Calculated properties

PBEsol predicts that Pca2₁ ZrO2 with 12.5% Ho on cation sites, compensated by vacancies on 3.12% of O sites (stress-free, one Zr28Ho4O62 SQS, monodomain, 1 = long axis, 3 = polarization direction with fluorite as the nonpolar reference) (remark: not checked against measurements; a more distorted form of the stress-free polar phase is lower) has a piezoelectric tensor component e33 of -1.01 C/m², a piezoelectric tensor component e31 of -0.35 C/m², a piezoelectric tensor component e32 of -1.17 C/m², a piezoelectric tensor component e15 of 0.02 C/m² and a piezoelectric tensor component e24 of 0.81 C/m².